Calculated properties

[PET-MAD-S 1.6 (machine-learned potential)] Hf2TiMoSi4 [Pmmm] (remark: without LO-TO splitting): top zone-centre optical mode = 381 1/cm
[DFT-PBE] rutile SnO2, +1% isotropic strain within the (001) plane: strain energy = 1.896 meV atom⁻¹, average in-plane stress (σxx + σyy)/2 (tensile > 0) = 2.312 GPa